Computed values

crystal; space group; functional; remark; ΔE_mix vs. P63mc SrAuBi and P63mc SrAgBi [meV/atom]
Sr2AgAuBi2; No. 8; HSE06; doubtful: it includes the strain energy of another functional's geometry; 3.862
Sr4AgAu3Bi4; No. 8; vdW-DF-cx; doubtful: it includes the strain energy of another functional's geometry; 0.939